Simulation summary

r2SCAN+rVV10 gives initially bare Cu(100), after adsorbing 15.8 N per nm² (1.01 nm² cell) (remark: a rebuilt layer, which a real surface needn't reach; from a provisional projection) a pre-modification mean ICOHP of the Cu-Cu back bonds that survive, at surface Cu that becomes bonded to 2 added N of -0.91 eV and an average back-bond ICOHP to Cu after surface modification (unbroken bonds, surface Cu with 2 added N) of -0.50 eV.